First-principles data

When NbCoB2 (Pnma) is calculated with DFT-HSE06, the theoretical energy gap is 0.00 eV.